{"compound": "cubic nickel monoaluminide (110)/rock-salt magnesium oxide (100) interface", "method": "r2SCAN+rVV10", "remark": "this method failed a lab check: work of separation", "interface separation energy [J m⁻²]": 0.68}
{"compound": "WC-type molybdenum phosphide (101̄0)/hexagonal nickel antimonide (101̄0) interface", "method": "r2SCAN+rVV10", "interface separation energy [J m⁻²]": 0.99, "minimum interfacial distance [Å]": 2.32, "contact potential difference Φ(MoP) − Φ(NiSb) [eV]": 0.65}